Within HSE06-D3(BJ)//r2SCAN+rVV10 with a ωB97M-V cluster correction, the etch step (*O)2(*S)SiF + HF(g) + NH3(g) → (*O)2SiF2 + *SH + NH3(g) (HF breaking the Si-S back bond, with NH3 as the proton's relay; S in place of one of the site's O neighbours) on α-cristobalite SiO2(101) with 4.9 single silanols per nm² (1.63 nm² cell) (remark: not checked against measurements; a proton is already shared or passed in the adsorbed state) is found to have a total adsorption energy of the two co-adsorbed reactants (negative for exothermic adsorption) of -1.56 eV.

The etch step (*Ge)GeF3 + HF(g) + NH3(g) → *GeH + GeF4(g) + NH3(g) (HF breaking the last Ge-Ge back bond, with NH3 as the proton's relay; once the site has reacted with 2 HF) on (2×1)-reconstructed Ge(100) surface with each dimer atom capped by a single H (simulation box with 1.28 nm² in-plane area) was studied in RPBE//r2SCAN+rVV10 (remark: not checked against measurements), where its total adsorption energy of the two co-adsorbed reactants (negative for exothermic adsorption) equals -0.29 eV.

Within HSE06-D3(BJ)//r2SCAN+rVV10 with a ωB97M-V cluster correction, the etch step (*GeH)(*Si)2Si(OH) + H2O(g) + H2O(g) → (*Si)2Si(OH)2 + *GeH2 + H2O(g) (H2O breaking the Si-Ge dimer bond, with a second H2O as the proton's relay) on (100) surface of Si0.5Ge0.5 in the 2×1 reconstruction with one H at each end of every dimer (Si site with initial bond lengths Si–O 1.66 Å, Si–Si 2.35 and 2.36 Å, Si–Ge 2.47 Å, cleavage of the 2.47 Å bond, 1.22 nm² surface cell) (remark: not checked against measurements; one random arrangement of the alloy) is found to have a total adsorption energy of the two co-adsorbed reactants (negative for exothermic adsorption) of -0.81 eV, a relative energy of the separated products (separated reactants = 0) of -1.06 eV, a final-state energy relative to the separated reactants (products still adsorbed) of -1.34 eV and an E_des of the gaseous product of 0.27 eV.

Within rev-vdW-DF2//r2SCAN+rVV10, the etch step (*N)2SiF2 + HCl(g) + H2O(g) → (*N)SiClF2 + *NH + H2O(g) (HCl breaking the Si-N back bond, with H2O as the proton's relay; once the site has reacted with 1 HF; the site also has a dative bond to *NH2) on β-Si3N4(0001) with 6.0 NH2 and 6.0 NH per nm² (1.50 nm² cell) (remark: not checked against measurements; a lower adsorbed state, with the proton already passed, may exist) is found to have a total adsorption energy of the two co-adsorbed reactants (negative for exothermic adsorption) of -1.01 eV.